First-principles data

Crystal  Space group  Case  Functional  Result
orthorhombic GaSi₇Zr₄  Imm2  (101) facet  the study of adsorption in HSE06 (starting from r²SCAN's structures)  energy of nitrogen adsorption with the Heyd–Scuseria–Ernzerhof (HSE06) functional -1.17 eV
rhombohedral GaN₃Ni₁₂Zn₃  R3̄m  (022̄1) facet  the study of adsorption in HSE06 (starting from r²SCAN's structures)  energy of nitrogen adsorption with the Heyd–Scuseria–Ernzerhof (HSE06) functional -1.36 eV; energy of oxygen adsorption with the Heyd–Scuseria–Ernzerhof (HSE06) functional -0.45 eV; HSE06 adsorption energy difference ΔE_N* − ΔE_O* -0.91 eV